Computed values

With HSE06, we obtain for ordered Pb2CdTe2.5Se0.5 in No. 12 (remark: doubtful: the cell and its end members may not have kept one structure) an E_mix (ref. Pb2CdSe3 and Pb2CdTe3, both Immm) of 6.231 meV atom⁻¹.